Calculated properties

compound & functional & E$_{rel}$ (start = 0) [eV] \\
\hline
Si: the Si(001) surface with 1 B, 1 Cl and 2 Si added, structure 475bb0 & PBEsol & 0.46 \\